Calculated properties

clean (001) face of HfO2 in the monoclinic phase, C atom (in C6H15O3Si; bonded to 2 H, O and C; C-O 1.49 Å, C-C 1.50 Å) of reacted Si(OEt)4 (split into C6H15O3Si (on Hf and O) and C2H5O (on Hf)), θ = 0.95 nm⁻² by r2SCAN+rVV10 (remark: the surface is metastable, as it has a lower form; other products may be lower) -> smallest bonded C–H distance 1.09 Å, longest C–H bond length 1.10 Å, height h above the top non-H atom of the adsorbate-free slab 1.6 Å
bare β-Si3N4(0001), C atom (bonded to 3 H and Si, and to Si of the surface) of intact adsorbed SiMe4, coverage 0.67 per nm² by r2SCAN+rVV10 (remark: the surface is metastable, as it has a lower form; at best metastable, as a reacted form is lower) -> smallest bonded C–H distance 1.09 Å, longest C–H bond length 1.12 Å, carbon–silicon bond length 1.98 Å, adsorbate–surface C–Si bond length 2.01 Å, height h above the top non-H atom of the adsorbate-free slab 1.4 Å